DFT results

Compound	Space group	Method	Result	measured
YGe3N5	P-6m2, hexagonal	r²SCAN	mass density 5.79 g/cm^3; energy relative to competing phases 252 meV atom⁻¹; atomization energy per atom 4.72 eV atom⁻¹	-
HfTiC	P4/mmm	r²SCAN	mass density 8.92 g/cm^3; energy relative to competing phases 131 meV atom⁻¹; atomization energy per atom 6.86 eV atom⁻¹; density of states at the Fermi level 0.67 per eV per atom	-
Cd2Sc2O5	Pmn2_1, orthorhombic	r²SCAN	mass density 5.60 g/cm^3; energy relative to competing phases 97 meV atom⁻¹; atomization energy per atom 5.32 eV atom⁻¹	-
Mn2Ti3N5	C2/m, monoclinic	r²SCAN	mass density 5.42 g/cm^3; energy relative to competing phases 67 meV atom⁻¹; atomization energy per atom 5.79 eV atom⁻¹; density of states at the Fermi level 0.26 per eV per atom	-
ScSnSbS5	P-1, triclinic	r2SCAN+rVV10	mass density 3.90 g/cm^3; energy relative to competing phases 74 meV atom⁻¹; atomization energy per atom 4.15 eV atom⁻¹	-
Zr5Sb4	P63/mcm	GGA-PBEsol	mass density 8.09 g/cm^3; energy relative to competing phases 40 meV atom⁻¹; density of states at the Fermi level 0.69 per eV per atom	-
RuWO5	Pnna, orthorhombic	r2SCAN+rVV10	mass density 7.88 g/cm^3; energy relative to competing phases 110 meV atom⁻¹; atomization energy per atom 5.94 eV atom⁻¹	-
Sb2B3N3Te2Br2	P321, trigonal	r2SCAN+rVV10	mass density 4.57 g/cm^3; energy relative to competing phases 23 meV atom⁻¹; atomization energy per atom 4.78 eV atom⁻¹	-
BaCa2LaMnFeNb2O12	Cc	r²SCAN	mass density 5.50 g/cm^3; atomization energy per atom 6.20 eV atom⁻¹	-
Ni2Sc2Te5	P21/m	r2SCAN+rVV10	mass density 6.04 g/cm^3; energy relative to competing phases 73 meV atom⁻¹; atomization energy per atom 4.24 eV atom⁻¹; density of states at the Fermi level 0.35 per eV per atom	-
Mn3Ni3N2	C2, monoclinic	r²SCAN	mass density 7.06 g/cm^3; energy relative to competing phases 247 meV atom⁻¹; atomization energy per atom 4.30 eV atom⁻¹; density of states at the Fermi level 0.53 per eV per atom	-
CuFeO2	I213	r2SCAN+U	mass density 3.75 g/cm^3; energy relative to competing phases 242 meV atom⁻¹	CuFeO2 (delafossite, R-3m): density = 5.41 g/cm³
CrZrSe3F	P2_1/m, monoclinic	r2SCAN+rVV10	mass density 4.98 g/cm^3; energy relative to competing phases 140 meV atom⁻¹; atomization energy per atom 4.77 eV atom⁻¹	-
AlPO4	Cmcm, orthorhombic	r²SCAN	mass density 3.26 g/cm^3; energy relative to competing phases 85 meV atom⁻¹; atomization energy per atom 5.83 eV atom⁻¹	AlPO4 (berlinite, P3121): density = 2.56 g/cm³
MnScO3	R3m, rhombohedral	r²SCAN	mass density 4.45 g/cm^3; energy relative to competing phases 59 meV atom⁻¹; atomization energy per atom 6.09 eV atom⁻¹	MnScO3 (P63cm): density = 4350 kg/m³
CsAgI2	C2/c, monoclinic	r²SCAN	mass density 4.50 g/cm^3; energy relative to competing phases 20 meV atom⁻¹; atomization energy per atom 2.56 eV atom⁻¹	-